Formula & Symmetry & Case & Method & Remark & ΔE_sub [eV] \\
\hline
TlIn4I5 & C2/m, no. 12 & In-site Cd (site 2 of 2), sublattice concentration 1/12 & hybrid DFT (HSE06) & doubtful: it includes the strain energy of another functional's geometry & 0.91 \\
Ir3PtGa4 & P4/mmm, no. 123 & Ga-site Ge (14-fold site), sublattice concentration 1/16 & DFT (r2SCAN) & - & 0.92 \\
In4Ga2P5As & Cm, no. 8 & P-site Se (site 2 of 5), sublattice concentration 1/15 & r2SCAN+D3(BJ) & doubtful & 0.50 \\
monoclinic arsenic telluride & - & Te-site Lu (site 3 of 3), sublattice concentration 1/18 & PET-MAD-S 1.6+D3(BJ) (machine-learned potential) & - & -2.03 \\
NiBiF5 & C2/c, no. 15 & F-site S (site 1 of 3), sublattice concentration 1/20 & DFT-PBEsol & not the ground state & 3.65 \\
NaZr2AsTe2 & R-3m, no. 166 & Zr-site Hf, sublattice concentration 1/8 & DFT-PBEsol & - & 0.37 \\
Sr2LaInTe4 & P2/m & I substituting for Te (next to 2 In, 1 La and 3 Sr), 1 in 16 & r2SCAN+D3(BJ) & doubtful: it includes the strain energy of another functional's geometry & -0.09 \\
Y3Pd2 & R-3, no. 148 & Y-site Zr (10-fold site), sublattice concentration 1/18 & DFT-PBEsol & - & 0.63 \\
NbW4CN4 & P3m1, no. 156 & N-site O (site 2 of 4), sublattice concentration 1/16 & DFT (r2SCAN) & - & -0.63 \\
Ti3SiO8 & P2/m, no. 10 & Si-site Pd, sublattice concentration 1/4 & r2SCAN+D3(BJ)-ATM & - & 6.68 \\
Ti2MoC3 & Pnma, no. 62 & Ti-site Ta (site 1 of 2), sublattice concentration 1/16 & PET-OMAD-S (machine-learned potential) & - & 0.60 \\
Sc5Te8 & C2/m & Se substituting for Te (site 2 of 3), 1 in 16 & DFT-PBEsol & - & -0.68 \\
Rb5AgAs2 & R-3m, no. 166 & As-site Se, sublattice concentration 1/8 & r2SCAN+D3(BJ) & doubtful & -0.49 \\
Nb3Ga2C & P4132, no. 213 & Nb-site W, sublattice concentration 1/12 & PET-MAD-S 1.6 (machine-learned potential) & - & 1.41 \\
wollastonite-type calcium metagermanate & - & Ca-site Bi (site 3 of 3), sublattice concentration 1/6 & SevenNet-0 (machine-learned potential) & - & 4.94 \\
tetragonal zircon bismuth vanadate & I41/amd, no. 141 & O-site P, sublattice concentration 1/24 & r2SCAN+D3(BJ)-ATM & - & 5.93 \\
Al4N3P & Cmc21, no. 36 & N-site O (site 1 of 2), sublattice concentration 1/18 & MACE-MPA-0+D3(BJ) (machine-learned potential) & - & -1.92 \\
SrAuAs & P-6m2, no. 187 & Au-site Zn (site 2 of 2), sublattice concentration 1/12 & r2SCAN+SOC & doubtful: it includes the strain energy of another functional's geometry & 0.81 \\
BaMgAg2In & I-4m2 & Sr substituting for Ba, 1 in 5 & DFT-PBEsol & - & -0.01 \\
Au2In2SnSb & P-4m2, no. 115 & Sb-site Bi, sublattice concentration 1/4 & hybrid DFT (HSE06) & - & 0.00 \\
Fe4CoGe2 & R-3m, no. 166 & Fe-site Au (next to 3 Co, 7 Fe and 4 Ge), sublattice concentration 1/16 & PET-OMat-S (machine-learned potential) & - & 1.22 \\
ZrI2Cl & Ama2 & Hf substituting for Zr, 1 in 8 & PET-MAD-S 1.6 (machine-learned potential) & doubtful: it includes the strain energy of another functional's geometry & 0.36 \\
CuAl2-type iron digermanide & - & Ge-site Na, sublattice concentration 1/16 & DFT (r2SCAN) & - & 0.45 \\
zinc-blende gallium antimonide & F-43m, no. 216 & Ga-site Be, sublattice concentration 1/16 & DFT (r2SCAN) & doubtful & 0.59 \\